According to PET-OMat-S (machine-learned potential), PtNiSi$_2$ [Pmc2$_1$] has a ΔE$_f$ of -0.57 eV/atom.